Computed values

SrAg2Ga (space group Pnma)
functional: r2SCAN
electrons per atom (filled shells, Ag 4d): 9.8
band centre from the Fermi level (filled shells, Ag 4d): -5.17 eV
electrons per atom (filled shells, Ga 4s): 1.5
band centre from the Fermi level (filled shells, Ga 4s): -6.43 eV
electrons per atom (filled shells, Ga 4p): 3.0
band centre from the Fermi level (filled shells, Ga 4p): -2.25 eV